Computed values

- atomic F adsorbed on amorphous SiO2 with 4.1 OH per nm², coverage 0.69 per nm²: ωB97M-V//r²SCAN+rVV10 (remark: the same calculation in r2SCAN+rVV10 missed its lab check; one small patch, and a learned potential made the glass; the surface is metastable, as it has a lower form; a bond of the surface opens) adsorption energy, defined as E(adsorbate/surface) − E(surface) − E(free adsorbate) -1.84 eV, ΔE_ads relative to ½ F2(g) -1.02 eV
- gas-phase reaction Zr(N(CH3)2)4 → ZrH(N(CH3)2)3 + CH3NCH2: ωB97M-V//PBE0-D3(BJ) (remark: this method missed its lab check on main-group barriers; the saddle lies below the separated products) Eyring activation enthalpy at 298 K (single step) 161.4 kJ/mol
- gas-phase dissociation TiCpBr2⁺ → TiBr2⁺ + Cp: ωB97M-V//ωB97X-D3(BJ) (remark: not checked against measurements) dissociation energy at 0 K 4.17 eV
- Ag (Fm-3m), In-Rh pair (In on Ag's site and Rh on Ag's site), 108-site supercell: PBEsol on rescaled r²SCAN geometries (remark: the same calculation in r2SCAN missed its lab check on indium's pairs in Cu and Ag) E_bind for the most energetically favourable geometry found (positive if bound) 0.192 eV
- bare W(110) surface, reaction Hf(OiPr)4 → C12H27HfO4* + H* (by C-H scission; Hf(OiPr)4 = tetraisopropoxohafnium) at a full inhibitor layer of acetylacetone (enol) (bound by Hacac → C5H7O2* + ½ H2; 2.7 per nm²), slab cell with a surface area of 1.48 nm²: r²SCAN+rVV10 reacting C-H distance at the transition state 1.61 Å, reacting H-W distance at the transition state 1.80 Å, reacting C-W distance at the transition state 2.40 Å
- amorphous InGaZnO4 of low density (5.53 g/cm³), Zn atom (bonded to 4 O; 2.48 Å from the defect) at an O vacancy (charge +2; the missing O was bonded to 1 Ga and 2 Zn; nearest metals Zn at 2.2 Å, Ga at 2.3 Å, Zn at 2.5 Å, Zn at 3.1 Å and Ga at 3.7 Å): LAK on r²SCAN geometries (remark: such values missed their lab check; a learned potential made the glass) ⁶⁷Zn quadrupolar coupling constant C_Q -23.9 MHz
- surface reaction AlHCl_ads → AlH_ads + Cl_ads on CoAl(110), Al/Co termination: r²SCAN+rVV10//rev-vdW-DF2 (remark: the same calculation in rev-vdW-DF2 missed its lab check; the slab's lower magnetic state isn't used) energy barrier for the surface reaction from the adsorbed initial state 1.11 eV
- bare Cu(111) surface, reaction Ru(EtCp)2 → Ru(EtCp)* + EtCp* (Ru(EtCp)2 = bis(ethylcyclopentadienyl)ruthenium) at a full inhibitor layer of hexanethiol (bound by HexSH → C6H13S* + ½ H2; 6.1 per nm²), surface cell area 1.48 nm², p = 10 Pa: transition-state theory on rev-vdW-DF2//r²SCAN+rVV10 (remark: not checked against measurements; from a constrained structure, not a true saddle; the final products' energy is unknown; the inhibitors move aside, over an unknown barrier; with estimated vibrations) log10 of the site-normalized net reaction rate in s⁻¹ at 150 °C, with competing channels neglected -137.6, log10 of the site-normalized net reaction rate in s⁻¹ at 250 °C, with competing channels neglected -111.4, log10 of the site-normalized net reaction rate in s⁻¹ at 350 °C, with competing channels neglected -93.6
- a-InGaZnO (In:Ga:Zn = 1:2:1), O atom (bonded to 1 Ga and 2 Zn; 3.15 Å from the defect) at interstitial H (charge -1; as a hydroxyl; nearest metals Ga at 2.4 Å, Zn at 2.5 Å, Zn at 2.5 Å, In at 2.6 Å and Ga at 2.8 Å): LAK on r²SCAN geometries (remark: such values missed their lab check; a learned potential made the glass; metals trap two of the electrons, and in HSE06 such forms are almost never as stable as charge +1) oxygen-17 quadrupolar coupling C_Q 4.84 MHz
- clean TiN(100), N atom (bonded to 2 C and Si) of intact adsorbed SiH(NMe2)3, coverage 0.86 × 10¹⁴ cm⁻²: r²SCAN ΔSCF on r²SCAN+rVV10 geometries (remark: not checked against measurements) initial-state part of the N 1s shift (relative to N bonded to 2 C and Si in gaseous SiH(NMe2)3, after adding the adsorbate-free surface's work function) 0.14 eV
- amorphous indium zinc oxide with an atomic In:Zn ratio of 1:3, O atom (bonded to 2 In and 2 Zn; 2.80 Å from the defect) at an O vacancy holding one H (charge -1; as H on metal; the missing O was bonded to 1 In and 3 Zn; nearest metals Zn at 1.5 Å, Zn at 2.0 Å, Zn at 2.1 Å, In at 2.1 Å and In at 3.5 Å): HSE06 on r²SCAN geometries (remark: such values missed their lab check; a learned potential made the glass; it may ionize in a larger cell; metals trap two of the electrons, and in HSE06 such forms are almost never as stable as charge +1) oxygen-17 quadrupolar coupling C_Q 4.29 MHz
- m-phase HfO2 with P21/c symmetry, coherent with the (001) plane of the polar phase at -2% biaxial strain, in its own most stable orientation: LDA (remark: not checked against measurements) ΔE vs. polar Pca21 film -40.5 meV per formula unit
- reaction Me-amd* + O* → CH3NC(CH3)NCH2* + OH* on Ru(10-11), Me-amd: N,N'-dimethylacetamidinate: r²SCAN+rVV10//rev-vdW-DF2 (remark: the same calculation in rev-vdW-DF2 missed its lab check) barrier height from the separately adsorbed reactants 1.52 eV
- Gd,Ce-codoped polar orthorhombic (Pca2_1) HfO2 with Gd on 6.25% and Ce on 3.12% of the cation sites and compensating vacancies on 1.56% of the O sites, stress-free, one SQS (Hf29Gd2CeO63), homogeneous switching, polar layers become spacers and spacers become polar: r2SCAN (remark: the same calculation in r2SCAN+rVV10 missed its lab check; another path to the same state is lower; real films switch at far lower fields) E_c (intrinsic, max. path slope, forward) 12.3 MV/cm, intrinsic E_c from the steepest slope of the path (backward) 9.6 MV/cm
- a-InGaZnO (In:Ga:Zn = 1:1:2), In atom (neighbours O at 1.99, 2.10, 2.13, 2.14 and 2.16 Å; nearest metal Zn at 3.03 Å; 4.24 Å from the defect) at interstitial H (charge 0; as H on metal; nearest metals Zn at 1.7 Å, In at 2.2 Å, Zn at 2.4 Å, Zn at 2.6 Å and Zn at 3.2 Å): LAK on r²SCAN geometries (remark: a learned potential made the glass; the structure isn't a minimum in HSE06; the isotropic part lacks core polarization; this form is never the stable one in HSE06) isotropic part of the ¹¹⁵In hyperfine tensor -32.0 MHz, principal hyperfine parameter A_ii of ¹¹⁵In (smallest in magnitude) -28.9 MHz, ¹¹⁵In hyperfine coupling tensor principal component (intermediate in magnitude) -33.2 MHz, principal value of A(¹¹⁵In) with the largest magnitude -33.7 MHz
- As2Se3 (C2/m), P on As's site, on the 4i site with 3 Se neighbours at a mean 2.47 Å: r²SCAN+rVV10 with HSE06 band edges (remark: a charge may not be stable; the carriers may be the host's own; a further charge may be stable; this method missed its lab check) minimum stable charge q_min -4 e